Calculated properties

SnF2 in P41212, (001) surface, 8.5 Å film; PBEsol (remark: doubtful: it includes the strain energy of another functional's geometry); surface energy per unit area 0.05 J/m^2
Hf2ZrTi2N5(110) in I4/mmm, film 6.6 angstroms in thickness; PBEsol; surface energy per unit area 1.55 J/m^2
CrTaC2(10-10) in R-3m, film 3.6 angstroms in thickness; PW91 (remark: doubtful: it includes the strain energy of another functional's geometry); surface energy per unit area 2.45 J/m^2
KHgSb(11-20) in P63/mmc, film 9.6 angstroms in thickness; PBE; surface energy per unit area 0.26 J/m^2
half-Heusler MgPtSb in F-43m, (110) surface, 6.7 Å film; PET-OMAD-S (machine-learned potential); surface energy per unit area 0.98 J/m^2
CoCuAl2(010) in Cmmm, film 9.8 angstroms in thickness; MACE-MPA-0 (machine-learned potential); surface energy per unit area 1.70 J/m^2
tetragonal BaZn2As2(101), film 7.8 angstroms in thickness; PBEsol; surface energy per unit area 0.63 J/m^2
Pb3HgSeTe3 in Amm2, (010) surface, 18.2 Å film; PBE (remark: doubtful: it includes the strain energy of another functional's geometry); surface energy per unit area 0.33 J/m^2
TiCrSb2(10-10) in P-3m1, film 10.5 angstroms in thickness; PW91 (remark: doubtful: it includes the strain energy of another functional's geometry); surface energy per unit area 1.04 J/m^2
TiPdSi2(010) in Pmn21, film 11.4 angstroms in thickness; PBE+rVV10L (remark: doubtful: it includes the strain energy of another functional's geometry); surface energy per unit area 1.06 J/m^2
ferrite (iron), (110) surface plane, film 22.0 angstroms in thickness; optB88-vdW (remark: doubtful: it includes the strain energy of another functional's geometry); surface energy per unit area 2.81 J/m^2 [lab value: Fe (Im-3m): mean surface energy 1.95 J/m² (in ultra high vacuum or helium)]
Al2PAs(110) in Pmn21, film 3.4 angstroms in thickness; r²SCAN; surface energy per unit area 0.66 J/m^2
ThCr2Si2-type BaPd2As2 in I4/mmm, (100) surface, 8.9 Å film; LDA (remark: doubtful: it includes the strain energy of another functional's geometry); surface energy per unit area 0.96 J/m^2
GeSiO4(010) in Cmmm, film 9.2 angstroms in thickness; rigid-ion Morse (force field); surface energy per unit area 1.95 J/m^2
MoSiC2(11-20) in P63mc, film 7.7 angstroms in thickness; PBEsol; surface energy per unit area 2.09 J/m^2
LuS in P63/mmc, (10-10) surface, 12.5 Å film; vdW-DF2 (remark: doubtful: it includes the strain energy of another functional's geometry); surface energy per unit area 0.84 J/m^2
MnSiSb2(11-20) in P3m1, film 6.0 angstroms in thickness; LDA (remark: doubtful: it includes the strain energy of another functional's geometry); surface energy per unit area 0.50 J/m^2
double perovskite cesium sodium indium chloride(110), film 7.4 angstroms in thickness; PBEsol+D3 (remark: doubtful: it includes the strain energy of another functional's geometry); surface energy per unit area 0.36 J/m^2
In2AlP2As in Cm, (010) surface, 4.1 Å film; PBE+D3 (remark: doubtful: it includes the strain energy of another functional's geometry); surface energy per unit area 0.70 J/m^2
zinc-blende GaAs in F-43m, (110) surface, 22.4 Å film; PBE+D3(BJ) (remark: doubtful: it includes the strain energy of another functional's geometry); surface energy per unit area 0.82 J/m^2 [lab value: surface energy 0.86 J/m² (zinc-blende, (110) face)]
In2PAs(11-20) in R3m, film 4.2 angstroms in thickness; r2SCAN+D4 (remark: doubtful: it includes the strain energy of another functional's geometry); surface energy per unit area 0.60 J/m^2
lanthanum lutetium oxide(010) in P21/m, film 5.6 angstroms in thickness; MACE-MPA-0 (machine-learned potential); surface energy per unit area 1.23 J/m^2
Ba2P in R-3m, (10-11) surface, 15.6 Å film; SevenNet-0 (machine-learned potential); surface energy per unit area 0.33 J/m^2
WMoN2(100) in Imm2, film 8.6 angstroms in thickness; PBEsol (remark: doubtful: it includes the strain energy of another functional's geometry); surface energy per unit area 2.34 J/m^2
ZnGePAs(11-20) in R3m, film 6.0 angstroms in thickness; WC (remark: doubtful: it includes the strain energy of another functional's geometry); surface energy per unit area 0.65 J/m^2
W2MoGeSi5(010) in Cm, film 9.1 angstroms in thickness; PBE (remark: doubtful: it includes the strain energy of another functional's geometry); surface energy per unit area 2.15 J/m^2
α-Sr2CrO4(001) in I4/mmm, film 12.7 angstroms in thickness; PBE; surface energy per unit area 0.57 J/m^2
Ag2Tl2AsCl in Pmn21, (100) surface, 6.9 Å film; PBE; surface energy per unit area 0.17 J/m^2
rocksalt lithium bromide(001) in Fm-3m, film 10.8 angstroms in thickness; SCAN (remark: doubtful: it includes the strain energy of another functional's geometry); surface energy per unit area 0.16 J/m^2
Li2Ga in Cmcm, (010) surface, 14.0 Å film; PBEsol; surface energy per unit area 1.31 J/m^2
magnesium oxide(001) in Fm-3m, film 17.0 angstroms in thickness; WC (remark: doubtful: it includes the strain energy of another functional's geometry); surface energy per unit area 1.03 J/m^2 [lab value: surface energy 1.2 J/m² ((001) face, extrapolated to 0 K)]
15R-zinc sulfide(11-20), film 7.6 angstroms in thickness; PET-OMAD-S (machine-learned potential); surface energy per unit area 0.48 J/m^2